Simulation summary

At the HSE06 + spin-orbit coupling level, electron carriers in ordered Mg₀.₇₅Cd₀.₂₅O in #47 shows a thermopower at 600 K for a doping level of 1e+18 cm⁻³ of -434 μV/K, a thermopower at 600 K for a doping level of 1e+19 cm⁻³ of -242 μV/K and a thermopower at 600 K for a doping level of 1e+20 cm⁻³ of -86 μV/K.